First-principles data

* SrZnSb$_2$ (P4/nmm): r2SCAN+rVV10 states at the Fermi level 0.13 per eV per atom
* KTlHg$_2$F$_8$ (P2/m): r2SCAN shifted to the HSE06 gap refractive index at long wavelengths 1.67, electronic permittivity 2.79, refractive index at 589 nm 1.70, birefringence at long wavelengths 0.085, birefringence at 589 nm 0.088, Abbe number 30
* Y4Rh7Sb6 (Im-3m): r2SCAN (remark: metallic, and in good metals electrons carry most of the heat) bulk over shear modulus 2.19, longitudinal sound speed 4.84 km/s, transverse sound speed 2.58 km/s, mean sound speed 2.88 km/s, Debye temperature 318 K, minimum lattice thermal conductivity 0.76 W/(m K)
* LaIrAl$_4$ (Cmcm): r2SCAN (remark: metallic, and in good metals electrons carry most of the heat) bulk over shear modulus 1.54, longitudinal sound speed 5.19 km/s, transverse sound speed 3.06 km/s, mean sound speed 3.39 km/s, Debye temperature 375 K, minimum lattice thermal conductivity 0.87 W/(m K)
* Rb$_2$MgNiH$_6$ (P$\bar{3}$m1): r2SCAN nearest neighbours (Ni–H) 1.72 Å, nearest neighbours (Mg–H) 1.97 Å, nearest neighbours (Rb–H) 2.93 Å
* Ca3N2 (R-3c): r2SCAN electron density of states mass 0.31 m_e, effective density of conduction states at 300 K 4.2e+18 per cm³, distance to the next conduction band 1.97 eV, hole mass 2.4 m_e, hole density of states mass 8.2 m_e, effective density of valence states at 300 K 5.9e+20 per cm³
* (C$_6$H$_8$N$_4$)Cl$_2$ (C2/m): r2SCAN+rVV10 formation energy -0.24 eV/atom
* C$_{28}$H$_{28}$Br$_2$Cd$_2$N$_4$O$_{10}$ (P$\bar{1}$): r2SCAN+rVV10 volume 10.7 Å³/atom